Calculations on C22H32CoN2O10 (space group P1, No. 1) with r²SCAN+rVV10 yield a magnetic moment per atom of 0.04 μ_B/atom.

Calculations on La2EuS4 (space group I-42d, No. 122) with r²SCAN yield a La–S nearest-neighbor distance of 2.92 Å and a Eu–S nearest-neighbor distance of 2.95 Å.

With r²SCAN, we obtain for V2Cr4Al3C3 (space group C2/c) a magnetic moment per atom of 0.00 μ_B/atom.

Calculations on MoMn4Ir (space group F-43m, No. 216) with r²SCAN yield an elastic tensor component C11 of 314 GPa, an elastic tensor component C12 of 105 GPa and an elastic tensor component C44 of 108 GPa.

Calculations on HfMn6Ga6 (space group Imm2, No. 44) with r²SCAN yield a PDOS(E_F) of hafnium 5d orbitals per eV per atom of Hf of 0.57, a PDOS(E_F) of manganese 3d orbitals per eV per atom of Mn of 0.46, a PDOS(E_F) of gallium 4s orbitals per eV per atom of Ga of 0.030 and a PDOS(E_F) of gallium 4p orbitals per eV per atom of Ga of 0.19.

Calculations on Sc4RhAl (space group F-43m, No. 216) with r²SCAN yield an atomic volume of 20.8 A^3/atom.

With r²SCAN shifted to the HSE06 gap, we obtain for Pm2TbYN4 (space group P2/m) (remark: 4f levels left out) a calculated E_onset − E_g of 0.19 eV, a direct absorption onset at α = 10 μm⁻¹ of 1.07 eV, an α_dir(589 nm) of 22 per μm and an ideal solar conversion efficiency of a 0.5 micron thick PV cell without phonon-assisted absorption of 21.9 %.

With HSE06, we obtain for Cs2RbIrO4 (space group I-4m2, No. 119) a calculated smallest valence-to-conduction band separation at the same k-point of 1.79 eV.

Calculations on La2NiIrGa (space group P4/nmm, No. 129) with r²SCAN yield a calculated electronic band gap of 0.00 eV.

With r²SCAN, we obtain for MnCoRuSn (space group F-43m, No. 216) a real part of the dielectric function at 633 nm of 10 and an Im(ε) at 633 nm of 23.

With r²SCAN, we obtain for Mg2Ir3Sn (space group R-3m, No. 166) a bare Drude plasma energy of 2.99 eV, a lowest principal unscreened plasma frequency of 2.60 eV, an energy of the lowest plasmon mode of 16.25 eV, a quasi-static Q_LSPR (−ε_1/ε_2) at 633 nm of 0.19, a solar absorptance α_s (opaque) of 38 % and a luminous transmittance T_lum for a 10 nm thin film of 20 %.

With r²SCAN, we obtain for Cs3Na2YF9 (space group P-3m1, No. 164) a formation enthalpy of -3.17 eV atom⁻¹.

Calculations on V6MnFe (space group P4/mmm, No. 123) with r²SCAN yield an interband ε_2 at 0.5 eV of 59, an interband ε_2 at 0.75 eV of 40, an interband ε_2 at 1 eV of 34, an interband ε_2 at 1.25 eV of 31, an interband ε_2 at 1.5 eV of 34 and an interband ε_2 at 2 eV of 34.

Calculations on Cs2Zn(N3)4 (space group Pca2_1, No. 29) with r²SCAN yield an electron effective mass for density of states calculations of 5.1 m_0, a N_c at 300 K of 2.9e+20 per cm³, a ΔE to next CB of 0.00 eV, a valence band DOS mass of 23 m_0, an effective DOS N_v (T = 300 K) of 2.8e+21 per cm³ and an energy offset between the first and second valence bands of 0.00 eV.

With r²SCAN, we obtain for Al9Si2O16(BO3) (space group Cm, No. 8) an elastic tensor component C44 of 111 GPa, an elastic tensor component C55 of 82.1 GPa, an elastic tensor component C66 of 81.8 GPa, an elastic tensor component C15 of -13.7 GPa, an elastic tensor component C25 of 1.9 GPa and an elastic tensor component C35 of -9.8 GPa.

Calculations on K3Pu3SnS8 (space group R-3m, No. 166) with r²SCAN+rVV10 yield an EFG tensor eigenvalue V_zz for K of -1.80 ×10²¹ V/m², an EFG asymmetry parameter η at the K site of 0.10, a K quadrupolar coupling constant C_Q (absolute value) of 2.62 MHz, a highest-frequency K NQR line of 1.31 MHz, an EFG tensor eigenvalue V_zz for Sn of -0.92 ×10²¹ V/m² and an EFG asymmetry parameter η at the Sn site of 0.00.